DFT results

r2SCAN run on Σ11 (77-1)/(-5-57)[1-10] asymmetric tilt grain boundary in fcc Cu (remark: this method missed its lab check; a lower structure may exist; may depend on the cell's size) finished: GB energy = 0.737 J/m², area-normalised excess volume = 0.22 Å
RPBE run on Σ7 (321)[-111] symmetric tilt grain boundary in bcc W (remark: the same calculation in r2SCAN missed its lab check) finished: GB energy = 2.248 J/m²